DFT results

According to r2SCAN+rVV10, Pd3NdH4 in P6_3/mmc, no. 194 has a volume per atom of 10.7 Å^3/atom.

At the r2SCAN level, mu-Nb6Co7 in R-3m shows a ρ of 8.94 g/cm^3, a decomposition energy (negative if stable) of 37 meV/atom, a crystal binding energy relative to isolated atoms of 5.59 eV per atom and a Fermi-level density of states of 0.88 per eV per atom.

At the r2SCAN+D4 level, GaSbPo2 in R-3m, no. 166 shows a total magnetic moment per atom of 0.00 μB/atom.

According to r2SCAN+rVV10, Sb4Se5S in P2_1/m, no. 11 has a decomposition energy (negative if stable) of 11 meV/atom and a crystal binding energy relative to isolated atoms of 3.06 eV per atom.

According to G₀W₀@HSE06 with spin-orbit coupling, BiAu2Sr2As in Pmma, no. 51 (start: HSE06) has a classification margin from one-shot GW of 0.48 eV, a signed inversion gap at the G0W0 level (negative when bands are inverted) of -0.48 eV and a lasting inversion energy from one-shot GW of -0.48 eV.

At the r2SCAN level, Sc6HfN6 in R-3 shows a total magnetic moment per atom of 0.00 μB/atom.

At the r2SCAN+rVV10 level, In2SiTe5 in P4_2/m, no. 84 shows a ρ of 5.23 g/cm^3, a decomposition energy (negative if stable) of 52 meV/atom and a crystal binding energy relative to isolated atoms of 3.10 eV per atom.

At the r2SCAN level, MnFeCo in I4mm shows an incompressibility of 143 GPa.

According to r2SCAN, the (010) surface of LiLa3HfTiO9 in P1 has a surface energy of 1.28 J m-2.

At the r2SCAN level, LaPdSb in P63mc shows a ρ of 7.96 g/cm^3, a decomposition energy (negative if stable) of -96 meV/atom, a crystal binding energy relative to isolated atoms of 4.79 eV per atom and a Fermi-level density of states of 0.14 per eV per atom.

According to r2SCAN, TiSi2N4 in Pnma, no. 62 has a ρ of 3.49 g/cm^3, a decomposition energy (negative if stable) of 52 meV/atom and a crystal binding energy relative to isolated atoms of 6.11 eV per atom.

According to r2SCAN, Fe5Co2Al7 in C2/m has a G-modulus of 84 GPa and an E of 207 GPa.